Formula  System  Functional  Remark  Result
amorphous Si3N4 with 4.3 NH2 and 4.3 NH per nm²  inhibitor layer of hexanethiol (bound by HexSH → C6H13S* + H*, opening a bond of the surface), 1.16 nm² cell  r²SCAN+rVV10  this method missed its lab check on layers' densities and losses; one patch of a glass that a learned potential made; sensitive to the site; the slab has a lower form; this layer may not form  coverage at saturation, defined by site exhaustion or by further molecules gaining over 1.0 eV less than the first 2.6 molecules per nm²
amorphous Al2O3 with 7.2 OH/nm²  inhibitor layer of 1,2,4-triazole (bound by triazole + OH* → C2H2N3* + H2O), A = 1.11 nm² per cell  ωB97M-V//r²SCAN+rVV10  r2SCAN+rVV10 missed its lab check on layers' densities and losses; another form might fill its gaps; one patch of a glass that a learned potential made; sensitive to the site; some protons have moved; the slab has a lower form  coverage at saturation, defined by site exhaustion or by further molecules gaining over 0.6 eV less than the first 2.7 molecules per nm²
clean (100)-oriented TiN surface  inhibitor layer of 1,3-dimethylimidazol-2-ylidene (bound by IMe → C5H7N2* + ½ H2), A = 1.78 nm² per cell  rev-vdW-DF2//r²SCAN+rVV10  r2SCAN+rVV10 missed its lab check on layers' densities and losses  coverage at saturation, defined by site exhaustion or by further molecules gaining over 0.5 eV less than the first 3.4 molecules per nm²
bare Mo(110)  inhibitor layer of benzotriazole (bound by benzotriazole → C6H5N3*), 1.54 nm² cell  optB88-vdW//r²SCAN+rVV10  r2SCAN+rVV10 missed its lab check on layers' densities and losses; sensitive to the site  coverage at saturation, defined by site exhaustion or by further molecules gaining over 2.2 eV less than the first 2.0 molecules per nm²
amorphous HfO2 with 6.7 OH/nm²  inhibitor layer of tris(dimethylamino)(methyl)silane (bound by SiMe(NMe2)3 + H* → SiC5H15N2* + C2H7N), A = 1.19 nm² per cell  optB88-vdW//r²SCAN+rVV10  r2SCAN+rVV10 missed its lab check on layers' densities and losses; one patch of a glass that a learned potential made; this layer may not form  coverage at saturation, defined by site exhaustion or by further molecules gaining over 0.5 eV less than the first 1.7 molecules per nm²
bare Ru(0001)  inhibitor layer of trimethylamine (bound by NMe3 → C3H8N* + ½ H2), 1.57 nm² cell  rev-vdW-DF2//r²SCAN+rVV10  r2SCAN+rVV10 missed its lab check on layers' densities and losses  coverage at saturation, defined by site exhaustion or by further molecules gaining over 1.1 eV less than the first 3.2 molecules per nm²
clean copper (111) surface  inhibitor layer of 1,3-dimethylimidazol-2-ylidene (bound by IMe → C5H7N2* + ½ H2), A = 1.48 nm² per cell  r²SCAN+rVV10  this method missed its lab check on layers' densities and losses  coverage at saturation, defined by site exhaustion or by further molecules gaining over 0.8 eV less than the first 3.4 molecules per nm²
amorphous SiO2 with 4.1 OH/nm²  inhibitor layer of hexamethyldisilazane (bound by SiMe3(NHSiMe3) + H* → SiC3H9* + SiC3H11N), A = 1.45 nm² per cell  optB88-vdW//r²SCAN+rVV10  r2SCAN+rVV10 missed its lab check on layers' densities and losses; one patch of a glass that a learned potential made; the slab has a lower form  coverage at saturation, defined by site exhaustion or by further molecules gaining over 0.5 eV less than the first 2.8 molecules per nm²
hydroxylated m-ZrO2(-111), bridging OH coverage 4.5 nm⁻²  inhibitor layer of trimethoxy(propyl)silane (bound by Si(nPr)(OMe)3 + H* → SiC5H13O2* + CH4O), A = 1.33 nm² per cell  ωB97M-V//r²SCAN+rVV10  r2SCAN+rVV10 missed its lab check on layers' densities and losses; sensitive to the site  coverage at saturation, defined by site exhaustion or by further molecules gaining over 1.0 eV less than the first 2.3 molecules per nm²
clean tungsten (110) surface  inhibitor layer of N,N-dimethylaniline (bound by PhNMe2 → C8H10N* + ½ H2), A = 1.48 nm² per cell  r²SCAN+rVV10  this method missed its lab check on layers' densities and losses  coverage at saturation, defined by site exhaustion or by further molecules gaining over 2.0 eV less than the first 2.0 molecules per nm²